Simulation summary

[r²SCAN] CaCuO2 [P4/mmm, no. 123], substitutional molybdenum impurity at the copper site (MoCu), substituted fraction x = 1/8: density of states within about 0.4 eV of the Fermi level = 0.252 states/eV per atom
[HISS] YScAsSe [R3m, no. 160], neutral yttrium vacancy (VY), calculated in a cell of 52 atoms: density of states within about 0.4 eV of the Fermi level = 0.352 states/eV per atom
[HSE06] L10 CoPt [P4/mmm], Na atom occupying a Co lattice site, 1/16 substitution: density of states within about 0.4 eV of the Fermi level = 0.401 states/eV per atom, spin polarisation near the Fermi level = -48.77 %, largest spin moment on one atom = 2.393 μB
[HSE06] HfZrTiN3 [P-6m2, no. 187]: density of states within about 0.4 eV of the Fermi level = 0.218 states/eV per atom
[r²SCAN] Ba4Au3Zn [Pmm2, no. 25]: density of states within about 0.4 eV of the Fermi level = 0.744 states/eV per atom
[HSE06] Sc6SbAs3S2 [P-1, no. 2], neutral arsenic-on-scandium antisite defect (AsSc) (next to 3 As and 3 S), calculated in a cell of 36 atoms: density of states within about 0.4 eV of the Fermi level = 0.266 states/eV per atom
[r²SCAN] Sr2RhPd3In4 [C222]: density of states within about 0.4 eV of the Fermi level = 0.494 states/eV per atom
[r²SCAN] SrCa3Cu4 [P3m1, no. 156], substitutional scandium impurity at the calcium site (ScCa) (site 3 of 3), substituted fraction x = 1/12: density of states within about 0.4 eV of the Fermi level = 0.611 states/eV per atom